Computed values

Formula, Symmetry, System, Functional, Remark, Result
NbCo4Ti5, P4/mmm, at 6 gigapascals, r2SCAN meta-GGA, -, volumetric strain -3.550 %
Pt2Cu7, Immm, -, MACE-MPA-0 (machine-learned potential), -, cell volume per atom 12.9 Å3/atom
NbW3S5Te3, P3m1, +3% biaxial strain in the (0001) plane, r2SCAN meta-GGA, -, density of states within about 0.4 eV of the Fermi energy 0.244 states/eV per atom
Ga2AlTe4, P1, -, PET-OMat-S (machine-learned potential), -, bulk modulus K 23 GPa
Ba2Cr4As4N, Pmmm, (100)-layered antiferromagnetic order, DFT (PBEsol), -, cell volume per atom 19.1 Å3/atom
MgMnCoPt, P-42m, (100) in-plane biaxial strain of +1%, MACE-MPA-0 (machine-learned potential), -, E_strained − E_unstrained 0.609 meV atom⁻¹; mean in-plane stress σ_∥ (positive = tensile) 0.746 GPa
BaAg2TlSe4, I-42m, -, DFT (PBEsol), without LO-TO splitting, top zone-centre optical mode 191 cm-1
V2CrIr2CuGa2, P-4m2, -, PBEsol+DMFT, -, calculated VBM–CBM gap 0.00 eV
Fe5CoNi, R3m, +1.5% biaxial strain in the (10-10) plane, MEAM (force field), -, cell volume per atom 11.7 Å3/atom
wollastonite-type CaGeO3, -, (001) in-plane biaxial strain of +1.6%, DFT (PBEsol), doubtful, direction-averaged hole mass m_h (harmonic mean) 5.071 m₀
Y6In3O2, I4/mmm, +1.6% biaxial strain in the (001) plane, DFT (PBEsol), -, calculated VBM–CBM gap 0.00 eV
In2Ga3Al3N8, P3m1, -, r2SCAN meta-GGA, -, cell volume per atom 12.0 Å3/atom
V2S5, P2_1/m, uniaxially strained by +1% along [010], rev-vdW-DF2, -, density of states within about 0.4 eV of the Fermi energy 0.270 states/eV per atom; E_strained − E_unstrained 0.708 meV atom⁻¹; applied uniaxial stress (σ > 0 for tension) 1.171 GPa
CdH2, Pbcn, -, DD-r2SCANH, -, calculated VBM–CBM gap 1.98 eV
Fe5CoRh2, I4/mmm, "biaxially strained by -2.25% in the (001) plane, cell otherwise fixed", HSE06 hybrid DFT, -, density of states within about 0.2 eV of the Fermi energy 0.143 states/eV per atom; spin polarization P close to the Fermi level 13.74 %; maximum site-projected spin moment 3.376 μB; E_strained − E_unstrained 17.80 meV atom⁻¹; mean in-plane stress σ_∥ (positive = tensile) -10.41 GPa
Fe5Ga, P-3m1, -, SCAN, doubtful: it includes the strain energy of another functional's geometry, ΔE_f -0.13 eV per atom
C20H28F2O4, P2_1/c, -, rVV10, -, minimum optical phonon frequency ω_min at the Γ point (imaginary modes negative) 33.63 cm-1
HfCoGa5, P4/mmm, -, HISS, -, calculated VBM–CBM gap 0.00 eV
Ru2PtNiN, P4/mmm, at 10 gigapascals, HSE06 hybrid DFT, -, elastic tensor component C33 466.5 GPa; elastic tensor component C44 107.0 GPa; ν_VRH 0.338; polycrystalline longitudinal elastic wave velocity v_l 6.140 km s⁻¹; polycrystalline shear wave velocity 3.036 km s⁻¹; elastic Debye temperature θ_D 448.6 K
Ba2PbWO6, C2/m, -, PET-OMAD-S+D3(BJ) (machine-learned potential), -, cell volume per atom 15.5 Å3/atom
LuGeSi, Cmcm, -, MACE-MPA-0 (machine-learned potential), -, cell volume per atom 19.4 Å3/atom
Cd2Hg2SeTe3, R-3m, -, r2SCAN meta-GGA, -, D_calc 8.315 g cm⁻³; average nearest-neighbor distance ⟨d_NN⟩ 2.972 Å; a-axis lattice constant 4.242 Å; c 41.83 Å; mean distance d_avg of the 6 nearest atoms from the Cd site 3.022 Å
LiNbCoAl, F-43m, -, DFT (PBEsol), -, cell volume per atom 12.8 Å3/atom
tetragonal perovskite KNbO3, -, -, evGW@r2SCAN, -, calculated E_g^dir 4.513 eV
Hf4Mo3, C2/m, -, r2SCAN meta-GGA, -, D_calc 12.65 g cm⁻³; average nearest-neighbor distance ⟨d_NN⟩ 2.782 Å; a-axis lattice constant 10.12 Å; length of lattice vector b 4.714 Å; c 5.558 Å; interaxial angle β in the conventional cell 96.85 deg
Ni3Ag6In2, C2/m, -, r2SCAN+rVV10, -, cell volume per atom 15.6 Å3/atom
RbKC2O2, Cmcm, uniaxially strained by -1.5% along [010], r2SCAN meta-GGA, -, calculated E_g^dir 2.876 eV
IrMn, P4/mmm, -, DFT (PBEsol), -, ΔE_f -0.22 eV per atom
HfZrTi6Mn4, I4/mmm, at 10 gigapascals, r2SCAN meta-GGA, "doubtful: the average over energy may be far from the value at the Fermi level itself, and can even change the other way", density of states within about 0.4 eV of the Fermi energy 1.059 states/eV per atom
Pb6SSeTe4, Cm, (100) in-plane biaxial strain of -2%, PBE0, -, calculated VBM–CBM gap 1.50 eV
Ta6TiRu, I4/mmm, -, DFT (PBEsol), -, cell volume per atom 16.7 Å3/atom
fcc Ar, -, -, DFT-LDA, doubtful, direction-averaged hole mass m_h (harmonic mean) 1.825 m₀